First-principles data

O11 Rb2 Ta4 (space group #164) was studied in r2SCAN, where its formation energy equals -2.92 eV/atom.
half-Heusler GdAuPb was studied in PBE, where its formation energy equals -0.69 eV/atom.
Rb$_{2}$PtBr$_{6}$ (rubidium hexabromoplatinate(IV)) (space group #186) was studied in r2SCAN+rVV10, where its volume per atom equals 30.8 A^3/atom.
Cs2 Ge1 Hg1 O4 (space group #5) was studied in r2SCAN+rVV10, where its volume per atom equals 19.3 A^3/atom.
Within r2SCAN, Ga1 Ge2 Y2 (space group #127) is found to have a volumetric mass density of 6.01 g/cm³, a cohesive energy per atom of 4.56 eV/atom and a total density of states (TDOS) at E$_{F}$ of 0.415 per eV per atom.
Au1 Cl3 Li2 (space group #13) was studied in DD-r2SCANH with spin-orbit coupling, where its theoretical band gap equals 4.74 eV.
Within r2SCAN+rVV10, As2 Na2 Pd1 (space group #14) is found to have a bulk modulus of 63 GPa.
Within r2SCAN, K1 Nb1 O8 P2 (space group #12) is found to have a formation energy of -2.60 eV/atom.
Within r2SCAN+rVV10, F6 Ga1 Tl3 (space group #148) is found to have a net spin moment of 0.00 μB/atom.
Within r2SCAN, Co1 Li2 Te2 (space group #51) is found to have a formation energy of -0.65 eV/atom.
Within r2SCAN+U+rVV10, Ba2 Cr1 O6 W1 (space group #139) is found to have a formation energy of -2.76 eV/atom.
Within r2SCAN, B2 Ca1 Lu1 Ni8 (space group #191) is found to have a bulk modulus of 170 GPa.
Cs1 F4 La1 (space group #123) was studied in r2SCAN+rVV10, where its volume per atom equals 19.4 A^3/atom.
Within r2SCAN+rVV10, K1 Li1 Lu2 Te4 (space group #166) is found to have a volume per atom of 30.5 A^3/atom.
Co2 O3 Zn1 (space group #9) was studied in a test of r2SCAN's magnetic order (no splitting calculated), where its mean altermagnetic spin-splitting energy calculated with the HSE06 hybrid functional equals 0.000 eV.
Within r2SCAN, K1 Mg2 P1 S1 (space group #156) is found to have a theoretical band gap of 1.81 eV.